Calculated properties

HSE06-D3(BJ)//r²SCAN+rVV10 run on β-Si3N4(0001) with 6.0 NH2 and 6.0 NH per nm², etch step (*N)2SiF2 + HF(g) + MeOH(g) → (*N)SiF3 + *NH + CH3OH(g) (HF breaking the Si-N back bond, with MeOH as the proton's relay; once the site has reacted with 1 HF; the site also has a dative bond to *NH2), 1.50 nm² cell (remark: not checked against measurements; a better way to the gas may need less) finished: energy required to desorb the volatile reaction product = 0.47 eV